Calculated properties

| formula | space group | case | method | remark | top zone-centre optical mode [1/cm] |
|---|---|---|---|---|---|
| HOF | No. 19 | under an applied pressure of 4 GPa | HSE06+D3 | without LO-TO splitting | 3424 |
| BaCaMo4O8 | No. 38 | +3.6% [001] uniaxial strain | PBEsol | without LO-TO splitting | 643 |